Calculated properties

GGA-PBEsol run on Sn2GeSiO8 (P2/m), -3% biaxial strain in (001), no Poisson relaxation finished: static permittivity = 12.0
r2SCAN+D3(BJ)-ATM run on calcium chloride (CaCl2) (R-3m) finished: static permittivity = 5.1; vs measured: CaCl2 (deformed rutile, Pnnm): static permittivity = 10.5